Calculated properties

- an isolated pair of neutral Cr and Ta atoms, lowest electronic state found, relative to the separate atoms: scalar-relativistic CCSD(T) (remark: not checked against measurements) interatomic potential at 0.9 Å 205.3 eV
- gaseous FeO(OH), name: hydroxooxoiron: B2GP-PLYP-D3(BJ)//ωB97X-D3(BJ) (remark: not checked against measurements; a ground state's spin is unsure) VIE 10.64 eV, electron affinity at the fixed neutral geometry 1.90 eV, adiabatic electron affinity 2.02 eV
- h-BN-like bulk GaN (layers kept flat) with 41.7 cat.% Sc filling consecutive basal planes one at a time, fully relaxed Ga28Sc20N48 supercell: r2SCAN+rVV10 V per cation 23.78 Å^3, c/a lattice parameter ratio 1.251
- α-quartz silicon(IV) oxide, phosphorus dopant on an oxygen site (PO), spin magnetic moments of 1 and 0 μB in charge states 0 and -1, respectively: DFT-HSE06 ε(-/0) − Ev 4.92 eV, Ec − ε(-/0) 2.91 eV
- gas-phase reaction Al(CH3CH(CH2)CH3)2(iPr-amd) → Al(CH3CH(CH3)NC(CH3)NCHCH3)(CH3CH(CH2)CH3)2 + CH3, iPr-amd: N,N'-diisopropylacetamidinate: a collision-limit estimate on ωB97M(2)//PBE0-D3(BJ) with Lindemann falloff (remark: not checked against measurements) lg(k_upper / s⁻¹) at 300 °C, 100 Pa of N2 -10.5
- 2×1-reconstructed Si(100) slab with both atoms of every dimer singly H-terminated, C atom (in C2H6N; bonded to 3 H and N; one of 2 alike) of the adsorbed product of the step Si-H* + HfCp(NMe2)3 → Si-NMe2* + HfH(C5H5)(NMe2)2, coverage = 0.85/nm2: PBEsol ΔSCF on r2SCAN+rVV10 geometries (remark: the product may have lower forms) C 1s core ionization energy (relative to the vacuum level of the surface with no adsorbate, calibrated using one experimental peak) 290.08 eV
- clean C54-TiSi2(001), B atom (bonded to 3 Cl, and to Si of the surface) of intact adsorbed BCl3, coverage = 0.64/nm2: r2SCAN+rVV10 (remark: the thin slab distorts; the surface is metastable, as it has a lower form) shortest B–Cl bond length 1.90 angstrom, length of the longest boron–chlorine bond 1.91 angstrom, B(adsorbate)-Si(surface) bond distance 2.01 angstrom, height along the surface normal, measured from the adsorbate-free slab's topmost heavy atom 1.9 angstrom
- amorphous InGaZnO_x (In/Ga/Zn molar ratio 2/1/1), Zn atom (bonded to 4 O; 2.55 Å from the defect) at an O vacancy (charge +2; the missing O was bonded to 3 In and 1 Zn; nearest metals In at 2.1 Å, In at 2.4 Å, Zn at 2.5 Å, In at 2.8 Å and Zn at 3.1 Å): HSE06 on r2SCAN geometries (remark: such values missed their lab check; a learned potential made the glass; includes a lasting rearrangement of the glass) ⁶⁷Zn quadrupole coupling C_Q (eQV_zz/h) -23.3 MHz
- β-Si3N4(0001) with 6.0 F and 6.0 NH per nm², band of the Si-F stretch of F bonded to Si (mixed with the motion of the slab's own bonds; 9 modes per cell), simulation cell of 1.5 nm²: rev-vdW-DF2 (remark: such values missed their lab check in r2SCAN+rVV10) intensity-weighted centroid of the harmonic frequencies 846 cm-1
- decomposition of Al(CH3)3* to Al(CH3)2* + CH3* on the (110) face of NiAl terminated by both aluminum and nickel and carrying 12.8 Al adatoms per square nanometer, A = 0.94 nm²: harmonic transition-state theory on optB88-vdW//rev-vdW-DF2 (remark: the same calculation in rev-vdW-DF2 missed its lab check on clean surfaces' barriers; an adsorbed state may be short-lived; the surface itself rearranges; no saddle, as the path falls straight to the products; may be too fast, as any rise to the separated fragments isn't counted; a reactant or product has no intact minimum) log10 of the reverse rate constant in s⁻¹ at 300 °C, per site at unit coverages 10.0
- gaseous GeH(NMe2), name: (dimethylamido)hydridogermanium: ωB97M-V without VV10//ωB97X-D3(BJ) dipole moment μ 1.48 D
- H* + RuHCl(CO)3* → H2* + RuCl(CO)3* on Al-terminated RuAl(100): harmonic transition-state theory on optB88-vdW//rev-vdW-DF2 (remark: the same calculation in rev-vdW-DF2 missed its lab check on barriers) log10 of the forward rate coefficient in s⁻¹ per surface site at 200 °C, for unit coverages of the reactants 0.0, log10 of the forward rate coefficient in s⁻¹ per surface site at 300 °C, for unit coverages of the reactants 2.2, log10 of the forward rate coefficient in s⁻¹ per surface site at 400 °C, for unit coverages of the reactants 3.7, log10 of the reverse rate constant in s⁻¹ at 300 °C, per site at unit coverages 2.9
- Nb(CH2)* → Nb* + CH2* on the Si-terminated (10-12) surface of NbSi2: optB88-vdW//rev-vdW-DF2 (remark: the same calculation in rev-vdW-DF2 missed its lab check) activation energy from the adsorbed reactant 0.74 eV
- the reaction Al(CH3)2* → Al(CH3)* + CH3* on Rh(211): rev-vdW-DF2 (remark: this method missed its lab check) activation energy from the adsorbed reactant 0.03 eV
- the gas-phase ion-pair formation e⁻ + AlCl2(Me-amd) → AlCl2⁻ + Me-amd⁺ (rearranged) + e⁻, Me-amd: N,N'-dimethylacetamidinato: PBE0-D3(BJ)//ωB97X-D3(BJ) (remark: not checked against measurements) 0 K thermochemical threshold energy 11.12 eV
- elementary step (CH3)2NNH2* → CH3N(CH3)NH* + H* at the Hf/N-terminated (100) surface of HfN: harmonic transition-state theory on rev-vdW-DF2 (remark: this method missed its lab check on barriers; the program warned about an electronic state; the barrier may be too low, as DFT didn't follow the whole path) log10 of the forward rate constant in s⁻¹ at 200 °C 7.7, log10 of the forward rate constant in s⁻¹ at 300 °C 8.6, log10 of the forward rate constant in s⁻¹ at 400 °C 9.2, log10 of the reverse rate constant in s⁻¹ at 300 °C, per site at unit coverages -0.7, log10 of the reactive sticking coefficient at 300 °C 0.0